DFT results

Task: estimate the r²SCAN+SOC result for ordered Ge1.5Si5.5C (No. 1).
Answer: electronic density of states near the Fermi level (within about 0.4 eV) 0.086 states/eV per atom

Task: estimate the OFR2 result for the point defect Lu_{Sc} in K2ScRuO6 (No. 225) (on 1 of 4 sublattice sites).
Answer: electronic density of states near the Fermi level (within about 0.4 eV) 0.409 states/eV per atom

Q: What does hybrid DFT (HSE06) give for HfZrTi2N4 (No. 166)?
A: The electronic density of states near the Fermi level (within about 0.4 eV) is 0.314 states/eV per atom.

Task: estimate the DFT (r2SCAN) result for Li substituting for Zn in Pt9CuZn2 (P4/mmm) (1 in 8).
Answer: electronic density of states near the Fermi level (within about 0.4 eV) 0.722 states/eV per atom

Q: What does hybrid DFT (HSE06) give for AuSn4Sb (No. 15)?
A: The electronic density of states near the Fermi level (within about 0.4 eV) is 0.421 states/eV per atom.

Q: What does WC give for the point defect Au_{Ti} (site 2 of 2) in Ni3Ti-type TiPd3 (on 1 of 12 sublattice sites)?
A: The electronic density of states near the Fermi level (within about 0.4 eV) is 0.384 states/eV per atom.

Q: What does DFT (r2SCAN) give for MgAl2 (No. 70)?
A: The electronic density of states near the Fermi level (within about 0.4 eV) is 0.398 states/eV per atom.

Task: estimate the r²SCAN+rVV10 result for VTaO4 (I-4m2).
Answer: electronic density of states near the Fermi level (within about 0.4 eV) 0.283 states/eV per atom, spin polarisation near the Fermi level 96.24 % and maximum spin magnetic moment on a single atom 1.652 Bohr magnetons

Task: estimate the GFN1-xTB (tight binding) result for Si4CGe3 (P3m1).
Answer: electronic density of states near the Fermi level (within about 0.4 eV) 0.148 states/eV per atom

Q: What does DFT (r2SCAN) give for the point defect Mg_{Zn} (site 2 of 2) in Hf2Zn3Ga (No. 69) (on 1 of 18 sublattice sites)?
A: The electronic density of states near the Fermi level (within about 0.4 eV) is 0.406 states/eV per atom.

Task: estimate the hybrid DFT (HSE06) result for the point defect Nb_{Sc} (next to 4 Ga, 3 Pd and 1 Rh) in Sc4RhPdGa2 (No. 166) (on 1 of 16 sublattice sites).
Answer: electronic density of states near the Fermi level (within about 0.4 eV) 0.422 states/eV per atom

Q: What does DFT (r2SCAN) give for Ta10Nb3 (No. 2)?
A: The electronic density of states near the Fermi level (within about 0.4 eV) is 1.285 states/eV per atom.